Si(100)-(2×1), with one F on each dimer atom, Zr atom (bonded to 3 N and 5 C, and to F of the surface) of intact adsorbed ZrCp(NMe2)3, coverage 0.85 per nm² by PBEsol ΔSCF on r2SCAN+rVV10 geometries (remark: its lab check passed, but had no case like this; its calibration, in a metal, may not carry over; at best metastable, as a reacted form is lower; less sure for a transition metal in a compound) -> E_B(Zr 3d5/2) (adsorbate-free surface E_vac = 0, calibrated to one experimental line) 186.46 eV